{"formula": "rhombohedral ZnAg2La", "sg": "R-3m, #166", "xc": "r²SCAN+D4", "energy of formation [eV/atom]": -0.21}
{"formula": "trigonal Na3InCl6", "sg": "P-31c", "xc": "hybrid DFT (HSE06)", "energy of formation [eV/atom]": -1.68}
{"formula": "NbCoNiAl", "sg": "F-43m", "xc": "hybrid DFT (HSE06)", "remark": "doubtful: it includes the strain energy of another functional's geometry", "energy of formation [eV/atom]": -0.49}
{"formula": "trigonal Sn3Cr6NbGe3", "sg": "P3m1, #156", "xc": "TM", "remark": "doubtful: it includes the strain energy of another functional's geometry", "energy of formation [eV/atom]": -0.02}
{"formula": "orthorhombic Ga5NP4", "sg": "Imm2, #44", "xc": "DFT (PBEsol)", "energy of formation [eV/atom]": -0.35}
{"formula": "triclinic MnAgLi2Cl6", "sg": "P1, #1", "xc": "hybrid DFT (HSE06)", "energy of formation [eV/atom]": -1.37}
{"formula": "monoclinic Hg2Ca3As2P2", "sg": "Cm, #8", "xc": "vdW-DF3-opt1", "remark": "doubtful: it includes the strain energy of another functional's geometry", "energy of formation [eV/atom]": -0.74}
{"formula": "rhombohedral Ca2SCl2", "sg": "R-3m, #166", "case": "2D form, thickness 1 layer", "xc": "r²SCAN+D3(BJ)", "energy of formation [eV/atom]": -2.64}
{"formula": "rhombohedral PtAg3Sr12", "sg": "R-3, #148", "xc": "SG4", "remark": "doubtful: it includes the strain energy of another functional's geometry", "energy of formation [eV/atom]": -0.15}
{"formula": "tetragonal Ru4Y5Ca", "sg": "P4/mmm, #123", "xc": "DFT (r2SCAN)", "energy of formation [eV/atom]": -0.29}
{"formula": "Pt3CuAl2", "sg": "P4/mmm", "xc": "MACE-MPA-0 (machine-learned potential)", "energy of formation [eV/atom]": -0.78}
{"formula": "Gd2S3-type Y2O3", "xc": "mBEEF", "remark": "doubtful: it includes the strain energy of another functional's geometry", "energy of formation [eV/atom]": -3.80, "experiment": "Y2O3 (Ia-3): formation enthalpy = -1906 kJ/mol, or -3.951 eV/atom (298 K)"}
{"formula": "rhombohedral Zr3N4", "sg": "R-3m, #166", "xc": "DFT (r2SCAN)", "energy of formation [eV/atom]": -1.76}
{"formula": "trigonal Cu5Ni", "sg": "P-3m1, #164", "xc": "mBEEF", "remark": "doubtful: it includes the strain energy of another functional's geometry", "energy of formation [eV/atom]": 0.01}
{"formula": "orthorhombic Cu2SiSe2S", "sg": "Cmc21, #36", "xc": "PET-OMAD-S (machine-learned potential)", "energy of formation [eV/atom]": -0.34}
{"formula": "tetragonal Y2CaO2", "sg": "I4/mmm, #139", "xc": "MS-PBEl", "remark": "doubtful: it includes the strain energy of another functional's geometry", "energy of formation [eV/atom]": -2.35}
{"formula": "monoclinic Mg5SrTe5Se", "sg": "Cm, #8", "xc": "WC", "remark": "doubtful: it includes the strain energy of another functional's geometry", "energy of formation [eV/atom]": -1.07}
{"formula": "hexagonal SnFe3Hf2", "sg": "P63/mmc, #194", "xc": "DFT (PBEsol)", "energy of formation [eV/atom]": -0.34}
{"formula": "Li3NbO4", "sg": "I-43m", "xc": "hybrid DFT (HSE06)", "energy of formation [eV/atom]": -2.50}
{"formula": "monoclinic Hg2Ag2Au3Mg2", "sg": "Cm, #8", "xc": "MACE-MPA-0 (machine-learned potential)", "energy of formation [eV/atom]": -0.23}
{"formula": "tetragonal TiCaS3", "sg": "I4/mcm, #140", "xc": "r²SCAN+D3(BJ)", "remark": "doubtful: it includes the strain energy of another functional's geometry", "energy of formation [eV/atom]": -1.84}
{"formula": "triclinic Bi3Sb5O14", "sg": "P1, #1", "xc": "DFT (r2SCAN)", "energy of formation [eV/atom]": -1.36}
{"formula": "cubic MnK2Cl6", "sg": "Fm-3m, #225", "xc": "DFT (r2SCAN)", "energy of formation [eV/atom]": -1.72}
{"formula": "orthorhombic Sn4RhLa2", "sg": "Amm2, #38", "xc": "DFT (PBEsol)", "energy of formation [eV/atom]": -0.77}
{"formula": "tetragonal InLa5Se4", "sg": "I4/m, #87", "xc": "AM05", "remark": "doubtful: it includes the strain energy of another functional's geometry", "energy of formation [eV/atom]": -1.67}
{"formula": "Ga3AlBAs5", "sg": "Imm2", "xc": "MACE-MPA-0+D3(BJ) (machine-learned potential)", "energy of formation [eV/atom]": -0.17}
{"formula": "monoclinic Mg2Rb4IClBr6", "sg": "C2/m, #12", "xc": "hybrid DFT (HSE06)", "energy of formation [eV/atom]": -1.81}
{"formula": "Y3LaO6", "sg": "R-3", "xc": "TM", "remark": "doubtful: it includes the strain energy of another functional's geometry", "energy of formation [eV/atom]": -3.54}
{"formula": "monoclinic Sn4TiS8Se2", "sg": "C2/m, #12", "xc": "rev-vdW-DF2", "energy of formation [eV/atom]": -0.62}
{"formula": "monoclinic TlLa2NaSe4", "sg": "P2/m, #10", "xc": "PET-OMat-S (machine-learned potential)", "energy of formation [eV/atom]": -1.60}
{"formula": "tetragonal Ga5PAs4", "sg": "I-4m2, #119", "xc": "DFT (r2SCAN)", "energy of formation [eV/atom]": -0.47}
{"formula": "tetragonal HgCd2PbSe4", "sg": "I-42m, #121", "xc": "DFT-LDA", "remark": "doubtful: it includes the strain energy of another functional's geometry", "energy of formation [eV/atom]": -0.33}